Simulation summary

## monoclinic CaLi4N6Si2Sr2 in No. 8, (131) surface plane
r²SCAN results
E_surf: 1.03 J/m2

## Lu2InSi2 in P4/mbm, (210) surface
r²SCAN results
E_surf: 1.01 J/m2

## K2(NO2)(NO3) in Pmc21, (102) surface
r²SCAN results
E_surf: 0.22 J/m2

## cubic spinel CuIn5S8, (110) surface plane
r²SCAN results
E_surf: 0.46 J/m2

## monoclinic HfLa2Mg2O12WZn2 in No. 13, (120) surface plane
r²SCAN results
E_surf: 1.29 J/m2

## tetragonal B2SW5 in No. 140, (111) surface plane
r²SCAN results
E_surf: 1.34 J/m2

## orthorhombic K2S2Zn in No. 72, (110) surface plane
r²SCAN results
E_surf: 0.30 J/m2

## tetragonal Co2LaO8PrSrTh in No. 99, (103) surface plane
r²SCAN results
remark: may be polar
E_surf: 0.92 J/m2

## monoclinic B23C18N23 in No. 8, (130) surface plane
r²SCAN results
E_surf: 1.76 J/m2

## orthorhombic SrCaSiO4 (calcium strontium orthosilicate) in No. 62, (101) surface plane
r²SCAN results
E_surf: 1.17 J/m2

## rhombohedral Ga2Ir5Sr2 in No. 166, (0001) surface plane
r²SCAN results
E_surf: 1.56 J/m2

## tetragonal Ir4SrZn8 in No. 139, (100) surface plane
r²SCAN results
E_surf: 1.20 J/m2

## tetragonal CoMnN2 in No. 122, (111) surface plane
r²SCAN results
E_surf: 1.53 J/m2

## rhombohedral Ru7ScTi6 in No. 148, (3-2-12) surface plane
r²SCAN results
E_surf: 2.74 J/m2

## orthorhombic LiNaO in No. 62, (100) surface plane
r²SCAN results
E_surf: 0.68 J/m2

## PtAg3 in I4/mmm, (101) surface
r²SCAN results
E_surf: 1.28 J/m2

## orthorhombic BiO4Pd in No. 65, (010) surface plane
r²SCAN results
E_surf: 0.91 J/m2

## triclinic BCa15O48ScSe15 in No. 1, (01-1) surface plane
r²SCAN results
E_surf: 0.48 J/m2

## tetragonal ordered CuIn0.5Al0.5Te2 in No. 121, (001) surface plane
r²SCAN+rVV10 results
E_surf: 0.42 J/m2

## trigonal Cu2HO3SSeY2 in No. 164, (0001) surface plane
r²SCAN+D4 results
E_surf: 0.11 J/m2

## Cu15TaNb4S20 in P-42m, (001) surface, another cut
r²SCAN results
E_surf: 0.49 J/m2

## MgGa2SnN4 in I-42m, (102) surface
r²SCAN results
E_surf: 1.88 J/m2

## rhombohedral Ge2Ir2OsTi2 in No. 160, (01-15) surface plane
r²SCAN results
remark: may be polar
E_surf: 2.08 J/m2

## Ca6GeO8 in Fm-3m, (210) surface
r²SCAN results
E_surf: 1.11 J/m2

## BiIn2O3F3 in P2/c, (010) surface
r²SCAN+rVV10 results
E_surf: 0.42 J/m2

## monoclinic Be7PtTe32Zn24 in No. 5, (40-3) surface plane
r²SCAN results
E_surf: 0.32 J/m2

## tetragonal O7PbSm2Zr in No. 91, (100) surface plane
r²SCAN results
remark: may be polar
E_surf: 1.31 J/m2

## rhombohedral AlBe4CuO6 in No. 166, (01-12) surface plane
r²SCAN+U results
E_surf: 1.35 J/m2

## orthorhombic Na3TaO4 (sodium orthotantalate) in No. 31, (110) surface plane
r²SCAN results
E_surf: 0.41 J/m2

## NiSiO3 in R-3, (0001) surface
r²SCAN results
E_surf: 1.04 J/m2

## Sr12RuGe3H6O4 in Im-3, (301) surface
r²SCAN results
remark: may be polar
E_surf: 0.88 J/m2

## tetragonal ordered Na1.5Li1.5Sb in No. 115, (101) surface plane
r²SCAN+rVV10 results
remark: may be polar
E_surf: 0.51 J/m2